PtGaAgZn (P4mm, No. 99) by WC (remark: doubtful) → avg. Fermi velocity v<sub>F</sub> 8.860 10⁵ m/s
ScNb<sub>2</sub>Si (P4/mmm, No. 123) by optB88-vdW (remark: doubtful) → avg. Fermi velocity v<sub>F</sub> 3.008 10⁵ m/s
InGa<sub>2</sub>Zn (P4/mmm, No. 123) by DFT (PBEsol) (remark: doubtful) → avg. Fermi velocity v<sub>F</sub> 12.28 10⁵ m/s
CaAg<sub>2</sub>In (Fm-3m, No. 225), keeping the YAg<sub>2</sub>In lattice by r2SCAN+SOC (remark: doubtful) → avg. Fermi velocity v<sub>F</sub> 8.156 10⁵ m/s
MgCu<sub>2</sub>Sn (P4/mmm, No. 123) by DFT-LDA (remark: doubtful) → avg. Fermi velocity v<sub>F</sub> 10.44 10⁵ m/s
Nb<sub>3</sub>In (P4/mmm, No. 123) by HSE06 hybrid DFT (remark: doubtful) → avg. Fermi velocity v<sub>F</sub> 3.688 10⁵ m/s
LuLaC<sub>2</sub> (R-3m, No. 166), keeping the LuLaO<sub>2</sub> lattice by r2SCAN+rVV10 (remark: doubtful) → avg. Fermi velocity v<sub>F</sub> 2.623 10⁵ m/s
NiAs-type ScTe, +2% uniaxial deformation along [1-100] by DFT (PBEsol) (remark: doubtful) → avg. Fermi velocity v<sub>F</sub> 3.018 10⁵ m/s